Relaxed structures from a DFT study of a Ga vacancy near the interface of Al2O3 on As-terminated In0.5Ga0.5As(001)

They can include metastable forms and reference structures, such as a clean host or a free molecule. Learned potentials proposed many of the starting structures, and made any amorphous part.

A periodic cell (Al58As56Ga23H4In24O81, charge -1), relaxed in r2SCAN:
246
Lattice="11.849 0 0 0 11.7451 0 -0.5169 -0.4714 31.2563" pbc="T T T"
As 4.183 4.502 0.075
As 8.192 7.901 0.167
As 0.975 0.685 0.293
As 10.963 5.032 0.276
As 7.578 1.949 0.37
H 5.353 5.443 0.36
As 0.971 6.704 0.483
As 3.518 9.421 0.66
As 9.677 9.819 0.656
In 0.095 2.84 1.437
Ga 9.087 6.008 1.515
In 5.831 8.686 1.515
Ga 2.805 11.568 1.725
Ga 8.412 -0.002 1.807
Ga 2.79 5.604 1.823
In 11.731 8.62 1.921
In 7.419 4.06 2.166
As 4.296 1.463 2.869
As 10.118 1.38 3.036
As 4.345 7.024 3.134
As 7.261 10.075 3.243
As 1.522 4.056 3.266
As 1.52 10.06 3.293
As 10.111 7.18 3.385
In 5.84 5.193 4.362
In 5.535 11.607 4.474
Ga 2.904 2.507 4.598
In 11.735 5.564 4.617
Ga 2.892 8.482 4.63
In 11.643 11.49 4.612
Ga 8.649 8.581 4.744
As 9.467 1.926 5.415
As 7.223 6.954 5.978
As 1.418 1.197 6.117
As 4.173 4.075 6.087
As 1.464 7.054 6.111
As 4.166 10.045 6.114
As 7.257 1.118 6.163
As 10.082 4.212 6.196
As 10.041 10.053 6.152
Ga 2.831 5.582 7.536
In 5.745 8.501 7.517
In -0.113 2.699 7.636
In 5.752 2.72 7.635
Ga 8.61 5.695 7.581
In 11.693 8.553 7.558
Ga 2.769 11.471 7.579
Ga 8.657 11.439 7.657
As 10.063 1.218 9.044
As 4.139 7.068 9.027
As 10.06 7.098 9.047
As 4.163 1.185 9.072
As 1.477 4.181 9.083
As 7.345 4.19 9.097
As 1.419 10.018 9.074
As 7.312 9.956 9.082
Ga 2.817 2.69 10.525
Ga 8.739 2.701 10.506
In 11.64 5.6 10.517
Ga 2.78 8.514 10.509
In 11.668 11.512 10.523
In 5.701 5.64 10.554
Ga 8.711 8.569 10.558
In 5.765 11.475 10.563
As 1.394 1.286 11.978
As 7.363 1.295 11.992
As 10.084 4.109 12.03
As 1.371 7.074 11.986
As 7.307 7.113 12.008
As 4.176 9.951 11.978
As 10.082 10.07 12.023
As 4.138 4.145 12.055
Ga 2.799 11.5 13.294
Ga 8.666 5.609 13.395
Ga 8.766 -0.108 13.46
In 5.807 2.744 13.544
Ga 2.676 5.578 13.471
In -0.178 8.571 13.486
In -0.158 2.701 13.59
In 5.757 8.555 13.583
As 4.135 1.171 14.787
As 9.969 7.064 14.85
As 1.419 10.177 14.805
As 4.006 7.032 14.92
As 7.413 10.2 14.877
As 7.319 4.336 15.05
As 10.121 1.265 15.138
As 1.385 4.168 15.139
Ga 2.852 8.791 16.246
Ga 8.781 8.706 16.294
Ga 2.78 2.445 16.419
In 5.63 11.475 16.364
Ga 8.695 2.861 16.468
In 11.52 5.723 16.472
In 5.527 5.661 16.574
In -0.092 11.446 16.612
As 0.75 7.914 17.49
As 6.58 7.929 17.509
H 8.412 0.273 17.768
As 2.104 0.519 17.803
As 7.308 1.313 17.784
As 4.542 3.476 17.765
As 4.644 9.541 17.842
As 10.63 9.397 17.911
As 9.961 4.504 18.253
H 1.068 7.62 18.944
Al 2.997 3.985 19.436
O 1.398 4.703 19.743
O 9.632 -0.224 19.75
O 6.875 5.931 19.838
Al -0.174 3.782 19.862
Al 6.915 7.883 19.911
O -0.005 1.995 19.965
Al 8.63 5.745 19.988
Al 1.564 1.081 20.086
Al 7.464 1.769 20.209
O 6.941 9.663 20.174
O 4.559 0.392 20.312
O 8.769 7.526 20.413
Al 10.406 1.082 20.513
O 9.129 2.361 20.534
O 3.815 5.213 20.537
Al 8.35 10.7 20.523
O 2.739 2.518 20.603
Al 4.496 2.013 20.74
O 6.108 2.83 20.708
Al 5.658 10.875 20.679
Al 5.467 5.794 20.883
O 7.158 0.199 20.995
Al 2.126 5.895 21.028
O 5.453 7.564 21.091
O 1.133 -0.076 21.309
O 2.639 7.571 21.413
O 11.137 3.915 21.582
O 8.735 5.003 21.621
O 0.385 6.445 21.581
Al 9.843 8.288 21.68
O -0.311 8.939 21.865
O 9.122 9.914 21.904
Al 9.325 3.361 22.025
Al 4.147 8.366 22.028
O 4.744 10.085 22.043
O 10.499 0.778 22.291
O 6.226 5.174 22.406
Al 1.084 7.899 22.398
Al 0.635 10.451 22.405
O 4.401 2.717 22.473
Al 6.17 3.371 22.463
O 1.982 4.815 22.485
Al 0.176 5.045 22.614
O 7.788 2.596 22.668
Al 2.722 3.267 22.779
Al 7.91 5.949 22.939
O 9.281 7.214 23.006
O 1.923 9.444 23.056
Al 11.412 1.886 23.344
O 1.239 2.482 23.305
Al 9.709 10.898 23.258
Al 4.784 11.031 23.612
O 10.099 3.041 23.671
O 4.108 7.766 23.73
O 5.876 0.802 23.771
O 11.389 10.775 23.854
O 8.469 0.107 24.058
O 3.526 0.579 24.136
Al 7.443 1.557 24.072
O 1.251 7.313 24.08
O 7.081 7.127 24.216
O 6.107 3.194 24.312
O 11.421 5.226 24.291
O 8.3 4.9 24.396
O 6.129 10.076 24.403
Al 4.634 1.996 24.481
O 9.027 9.509 24.545
O 3.237 3.365 24.616
Al 8.788 7.782 24.637
Al 2.577 8.603 24.583
Al 5.396 7.229 24.803
Al 9.953 4.335 24.891
O 3.754 10.026 24.866
O -0.025 1.447 25.018
Al 7.7 10.531 25.009
Al 6.684 4.638 25.146
Al 1.513 2.453 25.202
O 5.138 5.52 25.298
Al 0.838 6.077 25.315
Al -0.153 -0.23 25.436
Al 3.004 -0.235 25.691
Al 3.606 4.673 25.834
O 7.822 1.688 25.896
O 2.509 5.981 25.933
O 9.536 7.035 25.98
Al 5.305 9.913 26.023
O 1.344 10.816 25.967
O 0.981 3.809 26.167
O 2.446 1.382 26.277
O 4.925 2.071 26.306
O 5.326 8.152 26.318
O 2.223 8.506 26.335
O 9.831 3.482 26.426
O 10.291 0.105 26.512
O 7.083 10.352 26.639
Al 9.465 1.708 26.652
O 6.85 4.121 26.789
O 0.297 6.777 26.844
Al 6.519 2.37 26.92
O 4.402 11.191 26.891
Al 10.612 7.603 27.226
O 11.138 9.317 27.26
Al 1.131 9.622 27.366
O 3.415 3.923 27.474
Al 2.118 7.037 27.492
Al 3.45 2.105 27.563
Al 1.134 3.766 27.927
Al 10.59 10.871 28.024
Al 5.205 7.685 28.054
O 3.827 6.607 28.249
Al 9.687 3.797 28.273
Al 7.673 10.137 28.309
O 9.322 2.039 28.407
Al 6.767 4.926 28.364
O 6.616 6.67 28.393
O 8.425 8.594 28.362
O 0.428 11.191 28.401
O 6.827 2.141 28.612
O 1.787 2.189 28.6
O 11.358 4.172 28.57
O 1.644 5.406 28.676
O 1.762 8.514 28.675
Al 4.728 11.306 28.671
O 8.479 5.001 28.768
O 10.359 6.836 28.827
O 4.703 9.232 28.773
O 9.029 11.24 28.771
O 4.396 1.404 28.903
Al 3.596 4.991 29.022
Al 8.459 6.974 29.057
O 6.522 11.272 29.071
O 5.392 4.216 29.157
O 2.946 11.091 29.185
Al 7.986 0.95 29.332
Al 1.522 0.517 29.37
Al -0.138 5.739 29.415
Al 3.06 9.329 29.598
Al 5.459 2.492 29.853
H 9.641 9.619 30.513

A periodic cell (Al58As56Ga23H4In24O81, charge -2, net moment 1 μB), relaxed in r2SCAN:
246
Lattice="11.849 0 0 0 11.7451 0 -0.5169 -0.4714 31.2563" pbc="T T T"
As 1.039 0.706 0.206
As 7.711 1.83 0.213
As 4.27 4.569 0.193
As 8.129 7.717 0.178
As 11.146 5.009 0.271
H 5.368 5.611 0.354
As 1.065 6.794 0.497
As 3.524 9.381 0.632
As 9.649 9.621 0.648
In 0.15 2.76 1.506
Ga 9.199 5.841 1.485
In 5.795 8.697 1.65
Ga 2.726 11.486 1.671
Ga 8.625 11.643 1.805
As 8.215 3.484 1.942
Ga 2.781 5.686 1.926
In 11.692 8.546 2.042
In 5.701 3.477 2.774
As 10.084 1.512 2.943
As 4.163 1.311 3.148
As 1.473 4.127 3.325
As 4.183 7.214 3.282
As 7.26 10.156 3.259
As 10.051 7.055 3.436
As 1.359 10.194 3.355
In 11.455 -0.067 4.671
In 5.544 5.516 4.714
Ga 8.606 8.595 4.711
Ga 2.737 8.65 4.726
In 5.705 -0.064 4.806
Ga 2.781 2.627 4.761
In 11.619 5.484 4.867
As 7.46 1.431 6.029
As 9.82 4.019 6.047
As 7.242 7.034 6.099
As 1.306 1.258 6.208
As 1.382 7.12 6.158
As 4.102 10.106 6.182
As 9.951 10.101 6.161
As 4.04 4.114 6.325
In 5.785 2.626 7.62
In 11.521 2.808 7.589
Ga 8.728 5.611 7.551
In 5.69 8.561 7.592
In 11.602 8.611 7.589
Ga 2.705 11.534 7.648
Ga 8.526 11.603 7.564
Ga 2.678 5.643 7.67
As 9.992 1.24 9.062
As 4.093 1.255 9.122
As 1.305 4.196 9.128
As 7.294 4.225 9.09
As 4.076 7.112 9.087
As 9.98 7.154 9.082
As 1.35 10.056 9.112
As 7.273 10.067 9.08
Ga 2.722 2.747 10.54
Ga 8.668 2.742 10.499
Ga 2.72 8.561 10.547
In 11.597 11.562 10.534
In 5.665 5.655 10.556
In 11.544 5.662 10.56
Ga 8.641 8.638 10.555
In 5.698 11.523 10.578
As 1.336 1.314 12.005
As 7.313 1.329 12.014
As 1.316 7.107 12.024
As 7.251 7.156 12.017
As 4.125 9.991 12.014
As 10.03 10.106 12.048
As 10.01 4.14 12.063
As 4.077 4.187 12.069
Ga 2.745 11.536 13.316
Ga 8.607 5.651 13.404
Ga 8.719 -0.076 13.469
In 5.754 2.78 13.539
Ga 2.634 5.616 13.491
In 11.62 8.61 13.505
In -0.206 2.741 13.596
In 5.706 8.578 13.596
As 4.101 1.198 14.802
As 1.386 10.197 14.841
As 9.925 7.089 14.871
As 7.378 10.217 14.891
As 3.965 7.057 14.962
As 10.094 1.286 15.149
As 7.276 4.359 15.064
As 1.356 4.187 15.159
Ga 8.75 8.732 16.31
Ga 2.816 8.812 16.291
Ga 2.75 2.463 16.429
In 5.596 11.488 16.364
Ga 8.669 2.874 16.452
In 11.495 5.747 16.468
In 5.503 5.672 16.588
In -0.126 11.468 16.631
As 0.713 7.931 17.521
As 6.55 7.943 17.519
H 8.401 0.272 17.734
As 2.09 0.533 17.814
As 7.3 1.314 17.769
As 4.544 3.453 17.783
As 10.599 9.417 17.938
As 4.634 9.567 17.884
As 9.964 4.498 18.249
H 1.018 7.617 18.974
Al 3.001 3.98 19.433
O 9.626 -0.216 19.741
O 1.407 4.7 19.735
Al -0.166 3.778 19.846
O 6.891 5.917 19.826
Al 6.929 7.87 19.903
O 0.012 1.99 19.974
Al 8.645 5.731 19.97
Al 1.582 1.077 20.096
Al 7.49 1.755 20.18
O 6.958 9.646 20.175
O 4.556 0.401 20.303
O 8.78 7.509 20.409
Al 10.42 1.075 20.501
O 9.151 2.355 20.518
O 3.829 5.203 20.535
Al 8.355 10.691 20.515
Al 5.65 10.861 20.623
Al 4.53 2.031 20.692
O 2.743 2.53 20.657
O 6.149 2.835 20.684
Al 5.486 5.778 20.871
O 7.155 0.189 20.967
Al 2.142 5.886 21.02
O 5.473 7.546 21.086
O 1.163 -0.088 21.312
O 2.656 7.559 21.404
O 11.155 3.91 21.57
O 8.754 4.991 21.605
O 0.405 6.435 21.577
Al 9.868 8.275 21.658
O -0.285 8.924 21.861
O 9.15 9.902 21.884
Al 9.35 3.353 22.005
Al 4.167 8.353 22.01
O 4.757 10.073 22.012
O 10.52 0.763 22.277
Al 6.205 3.359 22.441
O 6.253 5.163 22.396
Al 1.106 7.879 22.402
Al 0.67 10.43 22.393
O 4.447 2.702 22.45
O 2.002 4.793 22.469
O 7.819 2.579 22.647
Al 0.202 5.03 22.602
Al 2.741 3.224 22.69
Al 7.938 5.945 22.915
O 9.32 7.197 22.99
O 1.948 9.419 23.053
Al 9.749 10.882 23.233
Al 11.439 1.871 23.326
O 1.268 2.452 23.277
O 10.125 3.024 23.65
Al 4.819 11.011 23.58
O 5.908 0.778 23.746
O 4.139 7.748 23.711
O 11.429 10.771 23.833
O 8.496 0.074 24.027
Al 7.476 1.526 24.033
O 3.557 0.555 24.099
O 1.288 7.278 24.078
O 7.121 7.117 24.202
O 6.142 3.173 24.29
O -0.395 5.206 24.278
Al 4.66 1.981 24.433
O 8.33 4.891 24.369
O 6.165 10.049 24.373
O 9.074 9.484 24.527
O 3.266 3.343 24.579
Al 8.838 7.758 24.625
Al 2.614 8.576 24.571
Al 5.431 7.211 24.779
O 3.793 10.004 24.842
Al 9.98 4.329 24.858
O 0.002 1.452 25.011
Al 7.738 10.497 24.98
Al 6.715 4.624 25.111
Al 1.565 2.45 25.166
O 5.171 5.502 25.261
Al 0.89 6.023 25.315
Al -0.097 -0.237 25.407
Al 3.047 -0.252 25.659
O 7.877 1.669 25.846
Al 3.647 4.647 25.803
O 2.566 5.966 25.929
O 1.391 10.79 25.93
O 9.589 7.007 25.966
Al 5.342 9.885 25.995
O 1.039 3.816 26.135
O 2.486 1.365 26.244
O 4.962 2.04 26.263
O 5.352 8.125 26.298
O 2.265 8.484 26.321
O 9.868 3.466 26.381
O 10.335 0.064 26.466
Al 9.532 1.682 26.578
O 7.125 10.305 26.611
O 6.875 4.101 26.751
O 0.353 6.73 26.845
Al 6.564 2.348 26.85
O 4.45 11.175 26.857
Al 10.667 7.55 27.225
O 11.185 9.269 27.252
Al 1.178 9.6 27.343
O 3.483 3.903 27.447
Al 3.503 2.087 27.531
Al 2.163 7.018 27.487
Al 1.171 3.746 27.904
Al 5.243 7.651 28.036
Al 10.645 10.835 27.983
Al 9.726 3.764 28.217
O 9.399 1.996 28.336
Al 6.798 4.882 28.336
O 3.861 6.578 28.259
O 6.647 6.62 28.349
Al 7.705 10.094 28.288
O 0.484 11.173 28.345
O 8.424 8.544 28.386
O 6.896 2.119 28.534
O -0.459 4.145 28.521
O 1.845 2.173 28.555
Al 4.778 11.289 28.634
O 8.509 4.939 28.747
O 1.699 5.339 28.703
O 1.812 8.497 28.657
O 9.079 11.187 28.711
O 10.382 6.788 28.821
O 4.752 9.204 28.751
O 4.456 1.396 28.882
Al 3.623 4.952 29.017
O 6.565 11.254 29.028
Al 8.479 6.92 29.064
O 3.004 11.071 29.137
Al 8.087 0.924 29.227
O 5.424 4.187 29.159
Al 1.585 0.5 29.322
Al -0.138 5.673 29.463
Al 3.109 9.315 29.578
Al 5.565 2.469 29.803
H 9.618 9.421 30.504

A periodic cell (Al58As56Ga23H4In24O81, charge -3), relaxed in r2SCAN:
246
Lattice="11.849 0 0 0 11.7451 0 -0.5169 -0.4714 31.2563" pbc="T T T"
As 4.112 4.443 0.033
As 1.001 0.636 0.246
As 10.77 4.765 0.238
As 8.143 7.665 0.181
As 7.611 1.952 0.384
H 5.285 5.334 0.414
As 0.754 6.453 0.446
As 3.513 9.379 0.629
As 9.601 9.621 0.603
In 11.809 2.664 1.497
In 5.788 8.552 1.511
Ga 9.021 5.779 1.634
Ga 8.377 11.607 1.648
Ga 2.792 11.515 1.711
Ga 2.665 5.482 1.787
In 11.69 8.503 1.878
In 7.487 3.838 2.581
As 10.134 1.026 2.939
As 4.262 1.424 2.872
As 4.195 6.966 3.092
As 1.467 9.991 3.241
As 7.219 10.008 3.184
As 1.396 3.979 3.277
As 10.094 7.099 3.39
In 5.697 5.191 4.335
As 8.881 2.454 4.526
In 5.531 11.568 4.465
Ga 2.845 2.479 4.579
Ga 2.843 8.46 4.594
In 11.622 11.374 4.632
In 11.674 5.513 4.729
Ga 8.597 8.519 4.7
As 7.31 1.121 6.012
As 7.179 6.921 5.974
As 1.361 1.155 6.098
As 4.097 4.048 6.1
As 1.455 7.047 6.103
As 4.127 10.017 6.078
As 10.003 9.976 6.143
As 10.034 4.192 6.276
In 5.794 2.693 7.527
Ga 2.79 5.569 7.547
In 5.735 8.508 7.493
In 11.685 2.683 7.59
Ga 8.668 5.734 7.571
In 11.674 8.515 7.565
Ga 2.753 11.46 7.554
Ga 8.674 11.481 7.561
As 4.165 1.204 9.019
As 10.047 1.206 9.032
As 4.128 7.069 9.02
As 7.309 10.012 9.025
As 1.421 4.156 9.069
As 7.33 4.197 9.051
As 10.03 7.132 9.099
As 1.404 10.011 9.065
Ga 2.814 2.7 10.485
Ga 8.702 2.71 10.469
In 5.696 5.63 10.531
In 11.612 5.593 10.506
Ga 2.769 8.512 10.498
Ga 8.708 8.639 10.544
In 5.748 11.492 10.518
In 11.654 11.506 10.513
As 1.394 1.293 11.958
As 7.345 1.298 11.981
As 10.054 4.106 12.026
As 4.119 4.152 12.047
As 1.354 7.068 11.984
As 7.292 7.141 11.981
As 4.169 9.965 11.964
As 10.069 10.092 12.047
Ga 2.792 11.513 13.285
Ga 8.64 5.63 13.373
Ga 8.775 -0.076 13.453
In 5.797 2.758 13.522
Ga 2.671 5.589 13.468
In -0.184 8.577 13.478
In -0.167 2.7 13.571
In 5.745 8.563 13.566
As 4.135 1.183 14.791
As 9.958 7.069 14.847
As 1.421 10.182 14.809
As 3.994 7.049 14.934
As 7.41 10.214 14.863
As 7.305 4.347 15.04
As 10.115 1.276 15.141
As 1.375 4.17 15.139
Ga 8.779 8.724 16.282
Ga 2.855 8.811 16.263
Ga 2.776 2.452 16.422
In 5.644 11.489 16.361
Ga 8.729 2.904 16.453
In 11.516 5.736 16.471
In 5.536 5.677 16.565
In -0.092 11.461 16.601
As 0.742 7.934 17.497
As 6.582 7.945 17.52
H 8.425 0.308 17.755
As 2.1 0.534 17.82
As 7.322 1.35 17.767
As 4.538 3.486 17.785
As 10.622 9.415 17.907
As 4.658 9.566 17.867
As 9.974 4.552 18.296
H 1.046 7.622 18.951
Al 3.002 4.014 19.448
O 9.642 -0.185 19.762
O 1.409 4.734 19.765
Al -0.17 3.822 19.887
O 6.9 5.953 19.859
Al 6.93 7.903 19.917
O 0.006 2.032 19.982
Al 8.658 5.775 20.013
Al 1.571 1.11 20.098
Al 7.486 1.794 20.187
O 6.958 9.683 20.184
O 4.561 0.429 20.317
O 8.778 7.559 20.431
Al 10.418 1.117 20.526
Al 8.359 10.729 20.525
O 9.141 2.391 20.553
O 2.743 2.553 20.64
O 3.83 5.236 20.552
Al 4.52 2.057 20.718
O 6.141 2.861 20.708
Al 5.659 10.899 20.651
Al 5.487 5.813 20.894
O 7.16 0.227 20.978
Al 2.137 5.918 21.046
O 5.463 7.584 21.096
O 1.139 -0.049 21.32
O 2.645 7.597 21.414
O 11.155 3.928 21.617
O 8.755 5.027 21.647
O 0.396 6.463 21.602
Al 9.851 8.321 21.689
O -0.301 8.966 21.871
O 9.138 9.95 21.908
Al 4.158 8.391 22.023
O 4.755 10.11 22.031
Al 9.34 3.383 22.052
O 10.512 0.812 22.304
O 6.244 5.193 22.418
Al 1.091 7.924 22.404
Al 0.645 10.477 22.416
O 4.43 2.743 22.464
Al 6.192 3.389 22.468
O 2.001 4.839 22.502
Al 0.192 5.066 22.642
O 7.808 2.62 22.69
Al 2.74 3.276 22.75
Al 7.929 5.968 22.96
O 9.301 7.24 23.012
O 1.935 9.467 23.055
O 1.257 2.507 23.301
Al 9.725 10.936 23.262
Al 11.428 1.919 23.358
Al 4.806 11.055 23.602
O 10.11 3.064 23.705
O 4.12 7.783 23.721
O 5.897 0.822 23.778
O 11.402 10.803 23.863
O 8.483 0.137 24.064
O 3.544 0.597 24.123
Al 7.458 1.587 24.096
O 1.258 7.341 24.085
O 7.098 7.16 24.205
O 6.124 3.207 24.317
O 11.431 5.246 24.316
O 8.313 4.923 24.426
O 6.151 10.098 24.392
Al 4.651 2.013 24.484
O 9.046 9.54 24.54
O 3.26 3.377 24.607
Al 8.801 7.816 24.634
Al 2.595 8.627 24.581
Al 5.412 7.242 24.791
Al 9.967 4.347 24.945
O 3.776 10.044 24.85
O 0.013 1.466 25.018
Al 7.718 10.558 25.007
Al 1.545 2.472 25.198
Al 6.696 4.642 25.165
O 5.154 5.534 25.286
Al 0.85 6.104 25.324
Al -0.135 -0.204 25.45
Al 3.027 -0.219 25.682
Al 3.62 4.689 25.827
O 7.841 1.705 25.919
O 2.528 6.004 25.917
O 1.368 10.825 25.946
O 9.554 7.07 25.969
Al 5.328 9.926 26.014
O 1.014 3.829 26.164
O 2.474 1.396 26.271
O 4.945 2.078 26.305
O 5.34 8.166 26.299
O 2.249 8.526 26.33
O 10.313 0.143 26.525
O 9.855 3.502 26.485
O 7.108 10.347 26.632
Al 9.478 1.746 26.701
O 6.84 4.119 26.799
Al 6.531 2.369 26.948
O 0.307 6.805 26.851
O 4.428 11.206 26.873
Al 10.612 7.636 27.224
O 11.15 9.345 27.259
Al 1.152 9.645 27.363
O 3.437 3.938 27.467
Al 2.159 7.057 27.486
Al 3.475 2.117 27.567
Al 1.181 3.785 27.923
Al 5.234 7.695 28.037
Al 10.616 10.903 28.039
O 3.861 6.617 28.232
O 6.629 6.665 28.344
Al 7.694 10.133 28.309
Al 9.732 3.788 28.433
Al 6.782 4.923 28.371
O 8.418 8.578 28.369
O 0.467 11.215 28.366
O 9.357 2.03 28.461
O 6.854 2.149 28.632
O 1.819 2.204 28.588
O -0.432 4.21 28.582
O 1.686 5.461 28.628
Al 4.751 -0.432 28.659
O 1.778 8.522 28.664
O 4.723 9.24 28.747
O 8.492 5.016 28.752
O 10.373 6.853 28.812
O 9.047 11.231 28.778
O 4.428 1.409 28.893
Al 3.64 5.004 29.026
Al 8.457 6.953 29.065
O 6.537 11.267 29.05
O 5.41 4.225 29.176
O 2.972 11.092 29.155
Al -0.057 5.817 29.321
Al 1.557 0.527 29.37
Al 7.991 0.938 29.376
Al 3.084 9.335 29.592
Al 5.476 2.49 29.896
H 9.592 9.355 30.453

A periodic cell (Al58As56Ga23H4In24O81, charge +1), relaxed in HSE06:
246
Lattice="11.849 0 0 0 11.7451 0 -0.5169 -0.4714 31.2563" pbc="T T T"
As 0.887 0.671 0.229
As 4.108 4.662 0.214
As 7.94 2.003 0.26
As 8.13 7.606 0.336
As 10.645 4.738 0.402
H 5.217 5.678 0.443
As 0.626 6.421 0.508
As 3.452 9.243 0.635
As 9.622 9.536 0.742
In 5.789 8.621 1.54
In 0.001 2.716 1.58
In 5.652 2.815 1.596
Ga 2.609 11.361 1.573
Ga 8.47 11.623 1.68
Ga 2.576 5.649 1.927
Ga 9.043 5.806 1.922
In 11.648 8.391 2.078
As 4.068 1.222 2.964
As 10.031 1.288 3.039
As 7.337 4.246 3.093
As 4.198 7.116 3.175
As 7.253 10.066 3.197
As 1.368 10.056 3.304
As 1.351 4.091 3.364
As 10.149 6.985 3.736
Ga 2.833 2.661 4.627
As 8.798 2.816 4.556
In 5.639 11.596 4.552
In 5.699 5.619 4.705
Ga 2.808 8.58 4.675
In 11.609 11.601 4.672
Ga 8.701 8.682 4.763
In 11.604 5.241 5.208
As 7.312 1.353 5.952
As 1.389 1.328 6.124
As 1.421 7.127 6.128
As 7.241 7.225 6.14
As 4.107 10.167 6.115
As 4.107 4.186 6.157
As 10.046 10.172 6.182
In 11.671 3.164 7.277
Ga 2.761 -0.111 7.617
Ga 8.737 -0.008 7.556
In 5.781 2.819 7.569
Ga 2.801 5.769 7.629
In -0.115 8.694 7.563
In 5.716 8.783 7.646
Ga 8.43 6.128 7.94
As 10.141 1.574 8.849
As 7.366 10.271 9.042
As 4.19 1.345 9.06
As 1.426 4.304 9.05
As 7.318 4.315 9.091
As 4.159 7.245 9.067
As 1.413 10.181 9.084
As 10.124 7.337 9.156
In 11.662 0.037 10.417
Ga 2.813 2.854 10.501
Ga 8.784 2.868 10.488
Ga 2.782 8.682 10.543
In 5.78 -0.079 10.592
In -0.174 5.724 10.562
In 5.698 5.811 10.603
Ga 8.715 8.848 10.591
As 1.402 1.445 11.953
As 7.397 1.47 11.98
As 4.143 4.286 12.05
As 10.093 4.262 12.038
As 1.38 7.233 11.997
As 7.331 7.304 11.989
As 4.208 10.108 11.975
As 10.133 10.32 11.992
Ga 2.809 -0.097 13.278
Ga 8.674 5.776 13.398
Ga 8.783 0.06 13.476
In 5.828 2.895 13.544
Ga 2.689 5.731 13.48
In -0.173 8.748 13.471
In -0.143 2.842 13.588
In 5.768 8.701 13.593
As 4.159 1.305 14.766
As 9.998 7.217 14.841
As 1.449 10.313 14.796
As 4.033 7.174 14.92
As 7.427 10.334 14.871
As 7.335 4.477 15.046
As 10.148 1.407 15.137
As 1.395 4.308 15.124
Ga 8.798 8.84 16.296
Ga 2.867 8.917 16.259
In 5.637 -0.145 16.357
Ga 2.799 2.585 16.394
Ga 8.72 2.993 16.475
In 11.533 5.848 16.47
In -0.064 -0.174 16.591
In 5.525 5.77 16.568
As 0.761 8.038 17.468
As 6.598 8.017 17.499
H 8.441 0.373 17.716
As 4.581 3.563 17.738
As 2.148 0.625 17.763
As 7.331 1.409 17.751
As 4.7 9.646 17.841
As 10.663 9.529 17.891
As 10.01 4.545 18.234
H 1.089 7.749 18.918
Al 3.02 3.952 19.445
O 9.591 -0.231 19.738
O 1.418 4.661 19.758
O 6.881 5.911 19.821
Al -0.157 3.749 19.864
Al 6.916 7.851 19.905
O -0.008 1.961 19.957
Al 8.636 5.723 19.978
Al 1.569 1.055 20.072
Al 7.459 1.751 20.19
O 6.937 9.62 20.198
O 4.506 0.341 20.33
O 8.777 7.495 20.399
Al 10.396 1.056 20.498
O 9.128 2.344 20.517
Al 8.326 10.678 20.516
O 3.828 5.16 20.571
Al 5.624 10.821 20.633
O 2.755 2.494 20.65
O 6.081 2.786 20.717
Al 4.492 1.945 20.795
O 7.118 0.173 20.939
Al 5.48 5.749 20.876
Al 2.137 5.833 21.054
O 5.452 7.515 21.084
O 1.125 -0.129 21.264
O 2.636 7.514 21.414
O 11.148 3.865 21.588
O 8.743 4.962 21.603
O 0.396 6.381 21.605
Al 9.832 8.25 21.669
O -0.315 8.881 21.848
O 9.129 9.881 21.877
Al 9.336 3.325 22.013
Al 4.144 8.313 22.016
O 4.739 10.029 22.027
O 10.493 0.744 22.276
O 6.243 5.124 22.404
Al 1.08 7.847 22.389
Al 0.641 10.397 22.359
O 4.409 2.646 22.518
Al 6.177 3.324 22.467
O 1.987 4.753 22.51
O 7.794 2.55 22.646
Al 0.189 4.982 22.633
Al 2.711 3.192 22.756
Al 7.923 5.888 22.926
O 9.262 7.167 22.991
O 1.921 9.394 23.032
Al 9.727 10.851 23.222
Al 11.412 1.838 23.334
O 1.242 2.408 23.313
Al 4.794 10.967 23.591
O 5.891 0.741 23.749
O 10.105 2.998 23.668
O 4.102 7.713 23.722
O 11.404 10.73 23.815
O 8.469 0.018 24.025
Al 7.47 1.477 24.016
O 3.541 0.499 24.129
O 1.236 7.288 24.088
O 7.079 7.031 24.249
O 6.119 3.143 24.32
O -0.402 5.161 24.325
Al 4.636 1.928 24.439
O 8.318 4.846 24.39
O 6.128 10.008 24.392
O 9.041 9.432 24.525
O 3.218 3.281 24.624
Al 8.794 7.711 24.63
Al 2.575 8.56 24.557
Al 5.381 7.166 24.793
Al 9.96 4.276 24.898
O 3.762 9.953 24.857
O -0.04 1.389 25.013
Al 7.711 10.443 24.975
Al 6.676 4.628 25.107
Al 1.524 2.37 25.213
O 5.102 5.461 25.27
Al 0.819 6.079 25.321
Al -0.134 -0.298 25.398
Al 3.017 -0.317 25.675
O 7.895 1.651 25.813
Al 3.592 4.592 25.815
O 2.471 5.881 25.949
O 1.347 10.723 25.941
O 9.559 6.981 25.973
Al 5.314 9.826 26.003
O 2.453 1.279 26.287
O 4.937 1.956 26.265
O 0.985 3.656 26.251
O 5.321 8.068 26.328
O 2.22 8.418 26.313
O 9.858 3.435 26.447
O 10.325 0.023 26.494
Al 9.525 1.647 26.598
O 7.113 10.219 26.613
Al 6.552 2.323 26.757
O 6.81 4.085 26.756
O 0.299 6.681 26.917
O 4.405 11.084 26.89
Al 10.594 7.523 27.249
O 11.139 9.223 27.283
Al 1.13 9.531 27.34
Al 3.495 2.012 27.533
O 3.506 3.831 27.459
Al 2.151 6.97 27.469
Al 1.103 3.625 27.984
Al 10.626 10.801 27.998
Al 5.207 7.592 28.06
Al 9.687 3.684 28.297
O 3.828 6.504 28.259
Al 7.682 9.995 28.282
O 9.369 1.91 28.368
O 6.895 2.012 28.428
Al 6.748 4.818 28.358
O 0.468 11.095 28.386
O 6.581 6.55 28.455
O 8.365 8.442 28.467
O 1.848 2.098 28.629
Al 4.746 11.193 28.65
O 11.347 4.076 28.684
O 1.68 5.256 28.719
O 1.779 8.425 28.654
O 9.048 11.089 28.732
O 8.457 4.881 28.77
O 10.335 6.728 28.837
O 4.708 9.132 28.797
O 4.446 1.311 28.898
Al 3.603 4.867 28.977
O 6.542 11.163 29.018
Al 8.433 6.818 29.119
Al 7.996 0.785 29.19
O 5.415 4.073 29.233
O 2.983 11.011 29.224
Al -0.086 5.706 29.334
Al 1.55 0.427 29.356
Al 3.061 9.242 29.589
Al 5.657 2.328 29.684
H 9.63 9.208 30.594
